[RPBE//rev-vdW-DF2] the reaction CH3CH2CH3* → CH3CH2CH2* + H* on Rh(111): ETS relative to the gas-phase reactant = 1.15 eV
[LAK on r2SCAN geometries] amorphous In-Ga-Zn-O (In:Ga:Zn = 5:1:6), O atom (neighbours Zn at 1.88 Å (which has 4 O), In at 2.02 Å (5 O), In at 2.12 Å (6 O); 3.77 Å from the defect) at an O vacancy holding one H (charge +1; as H on metal; the missing O was bonded to 1 In, 1 Ga and 2 Zn; nearest metals Zn at 1.9 Å, In at 2.0 Å, Ga at 2.9 Å, Zn at 3.5 Å and Zn at 3.6 Å) (remark: such values missed their lab check; a learned potential made the glass; includes a lasting rearrangement of the glass; the sign means little, as η is near 1): ¹⁷O quadrupolar coupling constant C_Q = 3.79 MHz, asymmetry parameter η of the electric field gradient tensor = 0.94
[harmonic transition-state theory on optB88-vdW//rev-vdW-DF2] transfer of one N(CH3)2 ligand from adsorbed Al(N(CH3)2)2 to the Al/Co-terminated CoAl(110) surface to leave adsorbed Al(N(CH3)2) (remark: the same calculation in rev-vdW-DF2 missed its lab check on barriers): log10 of the forward rate constant in s⁻¹ at 200 °C = 7.0, log10 of the forward rate constant in s⁻¹ at 300 °C = 8.2, log10 of the forward rate constant in s⁻¹ at 400 °C = 9.0, common logarithm of the rate constant of the back reaction in s⁻¹ per site, at 300 °C and unit coverages = 8.8
[ωB97M-V//ωB97X-D3(BJ)] gaseous RuHCl3⁺, rearranged, cation of: trichlorohydridoruthenium (remark: a ground state's spin is unsure): ground state multiplicity M = 2
[transition-state theory with Eckart tunneling on PW6B95-D3(BJ)//ωB97X-D3(BJ)] gas-phase reaction Si(CH3)3(N(CH3)2) + cyclo[NHSiH2NHSiH2] → Si(CH3)3(cyclo[NSiH2NHSiH2]) + HN(CH3)2, second reactant: a molecular model of a silazane ring of two Si; surface modeled: silicon nitride (remark: not checked against measurements; a structure keeps a stray imaginary mode): log10 of the high-pressure-limit rate constant (cm³ molecule⁻¹ s⁻¹) at 100 °C = -31.5, log10 of the high-pressure-limit rate constant (cm³ molecule⁻¹ s⁻¹) at 200 °C = -28.2, log10 of the high-pressure-limit rate constant (cm³ molecule⁻¹ s⁻¹) at 300 °C = -26.1, log10 of the high-pressure-limit rate constant (cm³ molecule⁻¹ s⁻¹) at 400 °C = -24.6
[r2SCAN+rVV10] Si(111) capped by a monolayer of F, one on each topmost Si, etch step (*Si)3Si• + HBr(g) → (*Si)3SiBr + H(g) (the dangling bond taking Br from HBr), cell area 1.15 nm² (remark: this method missed its lab check on barriers; semilocal DFT tends to lower or remove radicals' barriers): Ea from the adsorbed state = 0.57 eV, energy of the transition state relative to the isolated reactants = 0.30 eV, activation energy of the reverse reaction, measured from the adsorbed products = 0.04 eV, maximum energy climb along the path through desorption, from any state to a later one = 0.57 eV
[r²SCAN] ZrO2 with the monoclinic P21/c structure and dual cation substitution by Al (9.38%) and V (9.38%), zero external stress, random alloy modelled by one Zr26Al3V3O64 SQS (remark: not checked against measurements; the polar phase is strongly distorted): energy relative to the polar orthorhombic Pca2_1 phase = -52.6 meV per formula unit
[LDA] SrTiO3 perovskite, (001) film at +3% biaxial strain, space group Ima2, pseudocubic axes a ≤ b (remark: the same calculation in PBEsol on the r2SCAN+rVV10 structure missed its lab check): optical dielectric constant along the a axis = 5.59, relative permittivity at optical frequencies for E ∥ b = 5.59, high-frequency dielectric constant along c = 6.02
[binary-encounter-Bethe (BEB) theory on Hartree-Fock orbitals with an ωB97M-V threshold] gaseous LuOF, name: fluorooxolutetium (remark: not checked against measurements; Hartree-Fock's electronic state may differ from DFT's): maximum total EI cross section = 7.56 Å², E(σ_max) for electron-impact ionization = 96 eV
[r2SCAN-D4//ωB97X-D3(BJ)] gas-phase dissociation InMe3(OMe2) → InMe3 + Me2O (remark: not checked against measurements): D_0 = 0.53 eV
[PBE0-D3(BJ)] gaseous Al(nPr)3: molecular dipole moment = 0.15 D, highest occupied molecular orbital eigenvalue, ε_HOMO = -6.85 eV, computed HOMO-LUMO separation = 6.48 eV, zero-point vibrational energy (ZPVE) = 733.2 kJ/mol, molar entropy under standard conditions of pressure, 298 K = 501 J/(mol K), harmonic vibrational frequency of the most intense IR band = 3024 1/cm
[LDA] zb-AlN:Gd with Gd on 41.7% of cation sites, zero external stress, random alloy modelled by one Al28Gd20N48 SQS (remark: not checked against measurements): a = 4.695 Å